First-principles data

With PBEsol, we obtain for Mg3HgZn4Se8 (P3m1) a K_0 of 55 GPa.
With r2SCAN, we obtain for cubic SnCuAgZr (F4̄3m) (lattice parameters set to ZrRhCuSn values) a theoretical band-gap energy of 0.0 eV.
Calculations on monoclinic HgN₂ (C2/m) with PBEsol yield a heat of formation of 0.1 eV atom⁻¹.
With SevenNet-0 (machine-learned potential), we obtain for rhombohedral ordered K₀.₅Li₀.₅F (R3̄m) a cell volume per atom of 22 Å^3/atom.